Simulation summary

r2SCAN+rVV10 gives hexagonal Ge$_{8}$Sb$_{2}$Te$_{11}$ a net magnetization of 0.00 μB per atom.

HSE06 hybrid DFT predicts that hexagonal BiCuSe$_{2}$ (space group #186) has a calculated energy gap of 0.75 eV.

r2SCAN meta-GGA predicts that monoclinic Pd$_{2}$Pt$_{3}$Ga (space group #8) has a crystallographic density D$_{x}$ of 16.09 g/cm^3, a ΔE vs. competing phases of 16 meV/atom, a crystal binding energy relative to isolated atoms of 5.00 eV per atom and a N(E$_{F}$) of 0.82 per eV per atom.

LDA predicts that Si in −1.5% strained Ge(001) in the presence of Sb (Δμ = −0.13 eV) has a γ of 0.516 J/m^2, a clearing threshold in Δμ of -0.665 eV, an average surface stress of 0.139 N/m, a distance to the nearest phase transition of 0.53 eV and an energy change on segregation of 0.0556 eV.

DFT (PBE) predicts that Sr2PtAg (space group Amm2) has a crystallographic density D$_{x}$ of 6.82 g/cm^3, a ΔE vs. competing phases of 10 meV/atom, a crystal binding energy relative to isolated atoms of 3.40 eV per atom and a N(E$_{F}$) of 0.44 per eV per atom.

r2SCAN meta-GGA gives hexagonal LaRh (space group #194) a crystallographic density D$_{x}$ of 8.07 g/cm^3, a crystal binding energy relative to isolated atoms of 5.21 eV per atom and a N(E$_{F}$) of 0.235 per eV per atom.

r2SCAN meta-GGA predicts that trigonal KVTeO$_{6}$ (space group #143) has a volume per atom of 14.9 A^3/atom.

r2SCAN meta-GGA gives Co5Ni26Si12 (space group P321) a crystallographic density D$_{x}$ of 7.79 g/cm^3, a ΔE vs. competing phases of 32 meV/atom, a crystal binding energy relative to isolated atoms of 5.08 eV per atom and a N(E$_{F}$) of 0.57 per eV per atom.